Simulation summary

Within DFT (r2SCAN), an Rh atom dissolved interstitially in amorphous Zn₂SiO₄ (q = +1, cell-to-cell mean) (remark: not checked against measurements; a learned potential made the glass; a lower path may be missing) is found to have an energy barrier to migrate 10 Å from the most stable site of 2.58 eV.

an Cr atom dissolved interstitially in amorphous InGaZnO₄ (q = +3, cell-to-cell mean) was studied in DFT (r2SCAN) (remark: not checked against measurements; a learned potential made the glass), where its energy barrier to migrate 10 Å from the most stable site equals 3.31 eV.

Within DD-PBE0 on r²SCAN geometries, an extra Ag atom in phosphosilicate glass with one P to eight Si (charge 0, mean over cells) (remark: not checked against measurements; the glass is a bond-switching model) is found to have an energy barrier to migrate 10 Å from the most stable site of 1.18 eV.

an Mo atom dissolved interstitially in amorphous Y₂Si₂O₇ (q = +2, cell-to-cell mean) was studied in DFT (r2SCAN) (remark: not checked against measurements; a learned potential made the glass; a lower path may be missing), where its energy barrier to migrate 10 Å from the most stable site equals 3.41 eV.

Within r²SCAN+rVV10 on r²SCAN geometries, an extra Ti atom in amorphous In2O3 (charge +4, mean over cells) (remark: not checked against measurements; a learned potential made the glass; may be too low, as a lower state was found; a lower path may be missing) is found to have an energy barrier to migrate 10 Å from the most stable site of 2.98 eV.

Within DFT (r2SCAN), an Ni atom dissolved interstitially in amorphous ZrSiO₄ (q = 0, cell-to-cell mean) (remark: not checked against measurements; a learned potential made the glass) is found to have an energy barrier to migrate 10 Å from the most stable site of 1.86 eV.

an extra Y atom in organosilicate glass (SiCOH) with one methyl group to each Si (q = +1, cell-to-cell mean) was studied in PBEsol on r²SCAN geometries (remark: not checked against measurements; the glass is a bond-switching model; a saddle is unconfirmed; a lower path may be missing), where its energy barrier to migrate 10 Å from the most stable site equals 4.31 eV.

an Sr atom dissolved interstitially in amorphous Si₂N₂O (q = 0, cell-to-cell mean) was studied in DFT (r2SCAN) (remark: not checked against measurements; a learned potential made the glass; the guest binds to a flaw of the glass in some cells; a lower path may be missing; the glass settles at the lowest site, which raises the barrier), where its energy barrier to migrate 10 Å from the most stable site equals 4.33 eV.

an Na atom dissolved interstitially in amorphous GeSe (q = +1, cell-to-cell mean) was studied in DD-PBE0 on r²SCAN geometries (remark: not checked against measurements; a learned potential made the glass), where its energy barrier to migrate 10 Å from the most stable site equals 0.74 eV.

Within DD-PBE0 on r²SCAN geometries, an extra W atom in amorphous LaAlO3 (charge 0, mean over cells) (remark: not checked against measurements; a learned potential made the glass) is found to have an energy barrier to migrate 10 Å from the most stable site of 3.02 eV.

Within HSE06 on r²SCAN geometries, amorphous SiO₂ (densified) containing one interstitial Rh atom (q = 0, cell-to-cell mean) (remark: not checked against measurements; the glass is a bond-switching model) is found to have an energy barrier to migrate 10 Å from the most stable site of 0.98 eV.

an Ir atom dissolved interstitially in amorphous GeO₂ (q = +1, cell-to-cell mean) was studied in DD-PBE0 on r²SCAN geometries (remark: not checked against measurements; a learned potential made the glass; a lower path may be missing; a saddle is unconfirmed), where its energy barrier to migrate 10 Å from the most stable site equals 3.00 eV.